formula & space group & system & theory & remark & result \\
\hline
TaNb2Mo3 & Pmma & neutral Ta-on-Nb antisite (next to 4 Mo and 4 Nb), 24-atom cell & r²SCAN+SOC & - & density of states within about 0.4 eV of the Fermi level 0.726 states/eV per atom \\
Hf3CSb & Cmcm, No. 63 & (100) slab, 3.5 Å thick & hybrid DFT (HSE06) & - & density of states within about 0.2 eV of the Fermi level 0.522 states/eV per atom \\
AuAsO4 & I-4 & (100) surface, 12.1 Å film & hybrid DFT (HSE06) & - & mean distance to the nearest neighbour 1.744 Å; distance between the film's outermost nuclei 10.90 Å; shortest distance between two atoms 1.687 Å \\
Ag2TlAsS4 & I222, No. 23 & (010) slab, 10.1 Å thick & DFT-PBEsol & - & ionization potential 5.2 eV \\
TiPt4Se8Te2 & P3m1, No. 156 & Cu_{i}[0], 45-atom supercell, referenced to the pure elements & DFT (r2SCAN) & doubtful: it includes the strain energy of another functional's geometry & formation energy 0.5 eV \\
CrFeSi & F-43m, No. 216 & Bi_{Si}, 1 out of 16 & OFR2 & doubtful: the moment doesn't fit the electron count, so bands are partly filled on this k-mesh & net spin moment of the cell 0.778 μB; largest spin moment on one atom 0.112 μB \\
MgPb3Se2Te2 & R3m, No. 160 & Vac_{Pb}[0] (site 2 of 3), simulation box of 32 atoms & HISS & - & theoretical widest gap near the Fermi level 1.144 eV; theoretical gap between filled and empty levels 0.000 eV \\
RbLiSe & P4/nmm, No. 129 & - & hybrid DFT (HSE06) & - & theoretical smallest direct gap 3.518 eV \\
Cd3In2GeO8 & Cm, No. 8 & Vac_{O}[0] (site 7 of 8), simulation box of 28 atoms & DFT-PBEsol & - & mean outward shift of the defect site's first shell of neighbours -0.202 Å; largest shift of a host atom 0.372 Å \\
Ni2InGa2 & P-3m1, No. 164 & - & r²SCAN+rVV10 & - & volume 15 Å³ per atom \\
Hf2Zr2Pt3Au & I4mm, No. 107 & - & DFT-PBEsol & - & density of states within about 0.4 eV of the Fermi level 0.835 states/eV per atom; shear modulus (Hill average) 61.90 GPa; Young's modulus (Hill average) 163.5 GPa; highest zone-centre vibration of the computed cell 201.0 cm⁻¹; energy of mixing from HfZrAu2 and HfZrPt2 in the P4mm structure 7.940 meV/atom; Poisson's ratio (Hill average) 0.320 \\
SrTiIr & P4/nmm, No. 129 & vanadium-on-Ti substitution, 1 out of 8 & DFT (r2SCAN) & - & density of states within about 0.4 eV of the Fermi level 0.882 states/eV per atom \\
Sn5BiSb4 & Fmmm, No. 69 & Si_{Sn} (next to 1 Bi and 5 Sb), 1 out of 15 & DFT (r2SCAN) & doubtful: the cell, or its vacuum, may be too small for this result & mean distance from the doped site to its 6 nearest neighbours 2.951 Å \\
La2PtAl6Si4 & R-3m & Sn substituting for Si (site 1 of 2), 1 in 16 & MS1 & - & density of states within about 0.4 eV of the Fermi level 0.269 states/eV per atom \\
PdAu2Zn6 & C2/m, No. 12 & (100) slab, 16.7 Å thick & DFT (r2SCAN) & - & work function 4.3 eV \\
PtCu2Al2 & P3m1, No. 156 & (11-20) slab, 8.1 Å thick & BLYP & - & work function 4.3 eV \\